| Crystal | Symmetry | System | Theory | Remark | Result |
|---|---|---|---|---|---|
| Heusler LiPd2Ge | Fm-3m | neutral Ge-on-Pd antisite, 32-atom cell, from the pure elements | PET-OMAD-S (machine-learned potential) | - | ΔE_f 1.46 eV |
| TaHfN₂ | P6̄m2, #187 | O_N defect, 1 out of 18 | LDA | - | cell length a 2.996 angstrom; c-axis lattice parameter 5.499 angstrom; average distance from the impurity site to the 6 nearest atoms 2.243 angstrom; ΔV/V (per-atom volumes) 0.133 % |
| InSbTe₃ | R3m, #160 | - | PBE+D4 | - | theoretical E_g 0.00 eV |
| PdYGe(110) surface | F4̄3m, #216 | film thickness 11.4 Å | r²SCAN | doubtful | DOS near E_F (about ±0.2 eV) 0.499 states/eV per atom |